Computed values

Formula, Space group, Case, Functional, Remark, Result
initially clean Si(100)-p(2×2) (asymmetric dimers) with 6.8 F/nm² added, -, "recoil ejection of SiF from the surface, individual trajectory after a 8.498 eV surface-normal kick toward the vacuum on SiF as a whole, linked to the slab by 3 Si–Si bonds, its Si located 1.51 Å below the uppermost atom, 1.18 nm² cell at 0 K", r²SCAN molecular dynamics, -, SiF kinetic energy perpendicular to the surface at 102.99 fs 1.10 eV; SiF kinetic energy perpendicular to the surface at 125.84 fs 0.88 eV
bare Cu(111), -, "reaction Hf(OtBu)4 → Hf(OtBu)3* + OtBu* (Hf(OtBu)4 = tetrakis(tert-butoxo)hafnium) at a full inhibitor layer of butanethiol (bound by BuSH → C4H9S* + ½ H2; 6.1 per nm²), 1.48 nm² cell, gas at 10 Pa", transition-state theory on r²SCAN+rVV10, "not checked against measurements; a higher saddle may lie on the way; a product has no bond to the surface, and might desorb; a surface atom is drawn up, over an unknown barrier; an inhibitor lifts off the surface, over an unknown barrier; an unconfirmed saddle; includes a rearrangement of the surface; the inhibitors move aside, over an unknown barrier; with estimated vibrations", base-10 logarithm of the reverse rate coefficient in s⁻¹ at 250 °C 10.7
reaction Ru(acac)3(g) + 24 O3(g) → Ru(s) + 15 CO2(g) + 21/2 H2(g) + 24 O2(g), -, acac: acetylacetonate, RPBE//rev-vdW-DF2, "this method missed its lab check, putting depositions too far uphill", electronic energy of reaction -81.87 eV; Gibbs free energy of reaction at 200 °C and 1 bar partial pressure of each gas -99.23 eV; Gibbs free energy of reaction at 300 °C and 1 bar partial pressure of each gas -102.51 eV; Gibbs free energy of reaction at 400 °C and 1 bar partial pressure of each gas -105.75 eV
LiRuIn₂, "Fm3̄m, No. 225", -, RPBE, not checked against measurements, areal ballistic conductance for transport normal to the (001) plane 0.737 ×10¹⁵ S/m²; areal ballistic conductance for transport normal to the (110) plane 0.720 ×10¹⁵ S/m²; areal ballistic conductance for transport normal to the (111) plane 0.710 ×10¹⁵ S/m²; orientation-averaged ballistic conductance per unit area 0.724 ×10¹⁵ S/m²
the gas-phase ion-pair formation e⁻ + InMeCl2 → InCl2⁻ + CH3⁺ + e⁻, -, -, ωB97M-V//ωB97X-D3(BJ), not checked against measurements, thermochemical threshold at 0 K 9.14 eV
gaseous SeH(OMe), -, name: hydrido(methoxo)selenium, ωB97M-V//ωB97X-D3(BJ), not checked against measurements; spin-contaminated, vertical photodetachment energy of the anion 2.16 eV
"hydroxylated MgO(111), with 13.1 bridging OH per nm²", -, "band of the antisymmetric Si-C stretch of CH3 bonded to Si (mixed with the rock of CH3 bonded to Si; one mode per cell) at the reacting site after the step O-H* + SiMe3(NMe2) → O-SiMe3* + HNMe2, 0.9 nm² cell", GGA-PBEsol, "not checked against measurements; the product may have lower forms; rough, from few k-points", sum of the two in-plane components of the infrared intensity per cell 17 km/mol
bilayer of MoSSe (S-Mo-Se from the bottom) on MoSSe (Se-Mo-S from the bottom) sliding from AbA BaB to AbA CbC stacking, -, "sites labeled bottom to top, uppercase for anions and lowercase for cations", DFT-LDA, not checked against measurements, a (fixed at the monolayer value) 3.182 Å; energy barrier for sliding out of AbA BaB stacking 24.61 meV per unit cell; sliding energy barrier per unit area from AbA BaB stacking 2.808 meV/Å^2; energy barrier for sliding out of the AbA CbC configuration 9.77 meV per unit cell; interlayer τ_max (sliding from AbA BaB) 636 MPa